Calculated properties

Compound  Space group  Theory  Remark  Result
tetragonal Pt12FeHf3  P4/mmm, tetragonal  r2SCAN meta-GGA  -  zz component of the Fe electric-field-gradient tensor in its principal axis system 0.96 ×10²¹ V/m²; η of the EFG at Fe 0.96
monoclinic Na2CrSiO7C  P2_1/m, monoclinic  r²SCAN+U  -  electron occupation of the 3d subshell per chromium atom 3.9; centroid of the occupied Cr 3d PDOS (E_VBM = 0) -3.07 eV; electron occupation of the 3p subshell per silicon atom 0.9; centroid of the occupied Si 3p PDOS (E_VBM = 0) -4.51 eV; electron occupation of the 2p subshell per carbon atom 1.4; centroid of the occupied C 2p PDOS (E_VBM = 0) -6.22 eV
PdO2  R-3m  r²SCAN+rVV10  -  hole effective mass m_h* in the (001) plane 4.6 mₑ; m_h* (∥ c) 2.9 mₑ
trigonal InGdI  P-3m1, trigonal  r²SCAN+rVV10  -  average volume per atom 33.3 A^3/atom
Ba2In2Sn2As  C2/m  r2SCAN meta-GGA  -  ε_1 at 633 nm 2.8; ε_2 at 633 nm 17
monoclinic UCeK2S4  P2/m, monoclinic  r²SCAN+rVV10  -  electron occupation of the 5f subshell per uranium atom 3.1; mean energy of the filled uranium 5f states measured from the Fermi level -0.60 eV; electron occupation of the 3p subshell per sulfur atom 4.8; mean energy of the filled sulfur 3p states measured from the Fermi level -3.78 eV
KNbOCl4  C2  r²SCAN+rVV10  -  electron mass 4° off the c-axis 0.97 mₑ; electron effective mass m_e* along the b direction 8.1 mₑ; CB effective mass m_e* at 4° from the a* direction 20 mₑ
rhombohedral W6V7  R-3m, rhombohedral  r2SCAN meta-GGA  -  Bader partial charge averaged over V sites 0.38 e; Bader partial charge averaged over W sites -0.44 e
trigonal Zn2YbP2  P-3m1, trigonal  r2SCAN meta-GGA  -  imaginary dielectric function ε_2 (interband only) at 3 eV 10; imaginary dielectric function ε_2 (interband only) at 5 eV 15
Ba2AlTiTe5  Cmc21  r²SCAN+rVV10 shifted to the HSE06 gap  -  refractive index along the a axis at 589 nm 2.81; refractive index at 589 nm for light polarized along b 2.99; refractive index along the c axis at 589 nm 2.88
RbBa2AcF8  I-4m2  r2SCAN meta-GGA  -  DOS effective mass m_d* of the conduction band 0.54 mₑ; effective DOS N_c (T = 300 K) 9.9e+18 per cm³; gap to the next-higher conduction band 0.67 eV; m_h* 15 mₑ; valence-band density-of-states effective mass 19 mₑ; effective density of states at the valence band edge at 300 K 2.1e+21 per cm³
FeRh5Ir2  I4/mmm  r2SCAN meta-GGA  metallic, and in good metals electrons carry most of the heat  bulk modulus divided by modulus of rigidity 1.75; compressional wave velocity 5.84 km s⁻¹; shear-wave speed c_s 3.33 km s⁻¹; average speed of sound 3.70 km s⁻¹; characteristic Debye temperature Θ 460 K; κ_L,min 1.2 W/(m·K)
rhombohedral W3PuK2O12  R-3m, rhombohedral  r²SCAN+U  -  max. atomic-sphere spin moment m_s 3.52 μB
orthorhombic NiY2RaO5  Immm, orthorhombic  r²SCAN+U  -  enthalpy of formation -3.09 eV atom⁻¹
ZnTiF6  Fm-3m  r2SCAN meta-GGA  -  formation energy relative to the convex hull 8 meV per atom; atomisation energy per atom 4.70 eV atom⁻¹; ρ_calc 3.24 g/cc
tetragonal Al4Ta2Ca  I4/mmm, tetragonal  r2SCAN meta-GGA  -  density of states at the Fermi level 0.55 per eV per atom
Ba3MnUS6  R-3c  r²SCAN+rVV10  -  zz component of the Ba electric-field-gradient tensor in its principal axis system 5.11 ×10²¹ V/m²; η of the EFG at Ba 0.17; unsigned quadrupole coupling constant (QCC) of Ba 29.1 MHz; highest nuclear quadrupole resonance frequency of barium 14.6 MHz; zz component of the Mn electric-field-gradient tensor in its principal axis system -1.25 ×10²¹ V/m²; η of the EFG at Mn 0.00
orthorhombic AgYSrS3  Cmcm, orthorhombic  r2SCAN meta-GGA  -  formation energy relative to the convex hull 29 meV per atom; atomisation energy per atom 4.79 eV atom⁻¹; ρ_calc 4.56 g/cc
tetragonal InIr2Si2  I4/mmm, tetragonal  r2SCAN meta-GGA  -  average imaginary part of the interband relative permittivity (800–2500 nm) 31
Pt2In2Ga  Immm  r2SCAN meta-GGA  -  unsigned quadrupole coupling constant (QCC) of Ga 73.0 MHz; highest nuclear quadrupole resonance frequency of gallium 38.8 MHz
monoclinic BiY6Sb3As2  C2/m, monoclinic  HSE06 hybrid DFT  -  calculated energy gap 0.00 eV
monoclinic Rh3Nb2MgSb3  Cc, monoclinic  r2SCAN meta-GGA  -  zz component of the Mg electric-field-gradient tensor in its principal axis system -0.27 ×10²¹ V/m²; η of the EFG at Mg 0.63; unsigned quadrupole coupling constant (QCC) of Mg 1.31 MHz; highest nuclear quadrupole resonance frequency of magnesium 0.369 MHz
monoclinic Mn8Hf3Sc  Cm, monoclinic  r2SCAN meta-GGA  -  zz component of the Sc electric-field-gradient tensor in its principal axis system -1.42 ×10²¹ V/m²; η of the EFG at Sc 0.07; unsigned quadrupole coupling constant (QCC) of Sc 7.56 MHz; highest nuclear quadrupole resonance frequency of scandium 1.62 MHz
Mg17CoAl11  Cm  r2SCAN meta-GGA  -  average volume per atom 19.2 A^3/atom